First-principles data

With ωB97M-V//ωB97X-D3(BJ), we obtain for the gas-phase reaction MoOF4 + SiH(OSiH3)3 → MoH(OSi(OSiH3)3)F4 (second reactant: a molecular model of a hydride; surface modeled: silica) (remark: not checked against measurements) an activation enthalpy at 298 K (from separated reactants, singlet path) of 119.0 kJ/mol.
Calculations on the reaction O-H* + SiH3(NSi2H6) → O-SiH3* + disilazane (first ligand exchange) on hydroxylated monoclinic HfO2(-111), with 2.3 terminal OH and 2.3 bridging OH per nm² (1.31 nm² cell) with transition-state theory on ωB97M-V//r2SCAN+rVV10 (remark: r2SCAN+rVV10 missed its lab check on barriers; a more strongly bound state lies off this path; other bonds change too; the products lie above the transition state) yield a log10 of the rate constant of crossing the barrier in s⁻¹ (from the adsorbed state, 100 °C) of 6.8, a log10 of the rate constant of crossing the barrier in s⁻¹ (from the adsorbed state, 200 °C) of 7.9, a log10 of the rate constant of crossing the barrier in s⁻¹ (from the adsorbed state, 300 °C) of 8.6 and a log10 of the rate constant of crossing the barrier in s⁻¹ (from the adsorbed state, 400 °C) of 9.1.
With ωB97M-V//ωB97X-D3(BJ), we obtain for the gas-phase dissociative electron attachment e⁻ + TiF2(NMe2) → TiF2⁻ + NMe2 (remark: not checked against measurements) a thermochemical threshold energy at 0 K of 2.52 eV.
Calculations on an O atom (bonded to 1 In and 2 Ga; to 1 In, 2 Ga and 1 Zn without the defect; 3.22 Å from the defect) at interstitial H (charge -1; as a hydroxyl; nearest metals In at 2.5 Å, Zn at 2.5 Å, In at 2.8 Å, Ga at 2.9 Å and In at 3.0 Å) in low-density a-InGaZnO₄ (ρ = 4.75 g/cm³) with HSE06 on r2SCAN geometries (remark: such values missed their lab check; a learned potential made the glass; metals trap two of the electrons, and in HSE06 such forms are almost never as stable as charge +1) yield a quadrupole coupling C_Q of ¹⁷O of -3.80 MHz.
With HSE06 on r2SCAN geometries, we obtain for an O atom (neighbours Zn at 1.95 Å (which has 4 O), Zn at 2.01 Å (4 O), Zn at 2.01 Å (3 O), In at 2.08 Å (5 O); 2.77 Å from the defect) at an O vacancy (charge 0; the missing O was bonded to 1 In and 3 Zn; nearest metals Zn at 1.6 Å, Zn at 1.8 Å, In at 1.9 Å, Zn at 3.1 Å and Zn at 3.2 Å) in a-InZnO (In:Zn = 1:3) (remark: such values missed their lab check; a learned potential made the glass; it may ionize in a larger cell) a quadrupole coupling C_Q of ¹⁷O of 2.65 MHz and a field-gradient asymmetry η of 0.14.
Calculations on the gas-phase reaction [Pb(OH)2]2 → 2 Pb(OH)2 with a collision-limit estimate on ωB97M(2)//PBE0-D3(BJ) (remark: not checked against measurements) yield a log10 of an upper bound on the high-pressure rate constant in s⁻¹ (200 °C) of 0.4, a log10 of an upper bound on the high-pressure rate constant in s⁻¹ (300 °C) of 3.6 and a log10 of an upper bound on the high-pressure rate constant in s⁻¹ (400 °C) of 5.9.
Calculations on the gas-phase dissociation c-C4F8O⁻ (much stretched) → C4F7O⁻ (SMILES F[C]1OC(F)(F)C(F)(F)C1(F)F) + F (parent molecule: octafluorotetrahydrofuran) with ωB97M-V//ωB97X-D3(BJ) (remark: not checked against measurements) yield a dissociation energy at 0 K of 3.01 eV.
Calculations on the initial uptake of bis(cyclopentadienyl)dihydridomolybdenum with no inhibitor on non-crystalline MoO₃ bearing 4.1 surface OH per nm² as a stand-in for the native oxide of Mo metal in comparison with non-crystalline SiO₂ bearing 4.1 surface OH per nm² (at 10 Pa precursor) with transition-state theory on optB88-vdW//r2SCAN+rVV10 (no better than guessing on published processes) (remark: r2SCAN+rVV10 missed its lab check on sticking probabilities; first steps on ideal surfaces, not a film's selectivity; one patch of a glass that a learned potential made; the limits are for a further step that takes 1 s or no time; the slab has a lower form; this approach missed its lab check on selectivity; uptake on SiO2 may be too high; uptake on oxidised Mo is rough) yield a lower limit of log10 of the uptake rate on oxidised Mo over that on SiO2 (150 °C) of 0.0, a lower limit of log10 of the uptake rate on oxidised Mo over that on SiO2 (250 °C) of -7.9, a lower limit of log10 of the uptake rate on oxidised Mo over that on SiO2 (350 °C) of -7.1, a upper limit of log10 of the uptake rate on oxidised Mo over that on SiO2 (150 °C) of 2.9, a upper limit of log10 of the uptake rate on oxidised Mo over that on SiO2 (250 °C) of 3.2 and a upper limit of log10 of the uptake rate on oxidised Mo over that on SiO2 (350 °C) of 3.4.